DFT results

With RPBE//rev-vdW-DF2, we obtain for the reaction Al(CH3CH(CH2)CH3)3(g) + Co(Me-amd)2(g) → CoAl(s) + CH3CH(CH3)CH3(g) + 2 CH3C(CH2)CH3(g) + 1/4 CH3CCH(g) + 13/4 CH3CN(g) + 3/4 HCN(g) + 15/4 H2(g) (Me-amd: N,N'-dimethylacetamidinate) (remark: this method missed its lab check, putting depositions too far uphill) a reaction energy (electronic) of 1.69 eV, a ΔG_rxn (200 °C, each gas at 1 bar) of -5.46 eV, a ΔG_rxn (300 °C, each gas at 1 bar) of -6.71 eV and a ΔG_rxn (400 °C, each gas at 1 bar) of -7.95 eV. With optB88-vdW//rev-vdW-DF2, we obtain for the reaction MoCl5(g) + 13/8 Si2H6(g) → MoSi2(s) + 5/4 SiCl4(g) + 39/8 H2(g) (remark: this method missed its lab check, putting depositions too far uphill) a reaction energy (electronic) of -4.64 eV, a ΔG_rxn (200 °C, each gas at 1 bar) of -6.22 eV, a ΔG_rxn (300 °C, each gas at 1 bar) of -6.51 eV and a ΔG_rxn (400 °C, each gas at 1 bar) of -6.81 eV.